Simulation summary

| crystal | symmetry | case | method | remark | result |
|---|---|---|---|---|---|
| TaTl$_3$S$_4$ | #217 | Tl vacancy ($\mathrm{Vac_{Tl}}$) diffusion, ion charge: 1, path: the easiest | r2SCAN+rVV10 on a learned potential's paths | - | migration energy barrier 0.15 eV |
| anatase titania | - | $\mathrm{Li_{i}}$ migration, +1 charge state | RPA+ on HSE06's orbitals | this method missed its lab check | E$_m$ (3D) 0.59 eV |
| bixbyite indium sesquioxide | - | $\mathrm{Pt_{i}}$ migration, +2 charge state | RPA+ on HSE06's orbitals | r2SCAN's barrier changed by +0.32 eV from the smaller supercell to the larger, so it may not be converged in the cell's size; r2SCAN's value in the smaller cell, where this and the later corrections are taken, differs from the larger cell's by 0.32 eV; In earlier runs, with structures that HSE06 relaxed itself, its barrier was 1.31 eV, so r2SCAN's may not suit this or the later methods; this method missed its lab check | E$_m$ (3D) 1.33 eV |
| fluorite-type cobalt disilicide | - | $\mathrm{H_{i}}$ migration | r²SCAN | - | E$_m$ (3D) 0.20 eV |
| SnO2 | P42/mnm | N migration by the vacancy mechanism, rutile, on O's site, paired with a vacancy of O, charge +1 | r²SCAN | - | E$_{mig}$ along [0 0 1] 1.96 eV; maximum saddle-point energy of jumps in which the solute moves 1.96 eV; upper limit on E$_{mig}$ for 3D diffusion 2.19 eV |
| 4H-carborundum | - | $\mathrm{H_{i}}$ migration, -1 charge state | HSE | - | 2D migration barrier in the (0 0 1) plane 2.50 eV |
| rhombohedral lithium metatantalate | - | $\mathrm{Si_{i}}$ migration, +4 charge state | HSE | - | E$_m$ (3D) 2.39 eV |
| chalcopyrite Ga$_{0.5}$Al$_{0.5}$As | #122 | $\mathrm{Al_{i}}$ migration, ion charge: 3, path: the easiest | r2SCAN on a learned potential's paths | - | migration energy barrier 1.01 eV |